{"compound": "orthorhombic V3W", "space_group": "Cmmm", "system": "(001)-oriented surface", "method": "the study of adsorption in HSE06 (starting from r2SCAN's structures)", "CO adsorption energy (HSE06) [eV]": -3.538}
{"compound": "tetragonal Hg4MgTe5", "space_group": "I-4m2", "system": "(1110)-oriented surface", "method": "the study of adsorption in HSE06 (starting from r2SCAN+rVV10's structures)", "CO adsorption energy (HSE06) [eV]": -0.35}
{"compound": "anti-Ruddlesden-Popper Ca4OSb2", "space_group": "I4/mmm", "system": "(001)-oriented surface", "method": "the study of adsorption in HSE06 (starting from r2SCAN's structures)", "CO adsorption energy (HSE06) [eV]": -0.33}
{"compound": "trigonal SiSnTe3", "space_group": "P-31m", "system": "(0001)-oriented surface", "method": "the study of adsorption in HSE06 (starting from r2SCAN+rVV10's structures)", "CO adsorption energy (HSE06) [eV]": 0.03}